Q: What does binary-encounter-Bethe (BEB) theory on Hartree-Fock orbitals with an ωB97M-V threshold give for gaseous Ge(tBu)Cl3 (name: (tert-butyl)trichlorogermane) (remark: not checked against measurements)?
A: The total electron-impact ionization cross section at 100 eV is 21.0 Å², the total electron-impact ionization cross section at 200 eV is 16.5 Å², the total electron-impact ionization cross section at 500 eV is 9.52 Å² and the total electron-impact ionization cross section at 1000 eV is 5.73 Å².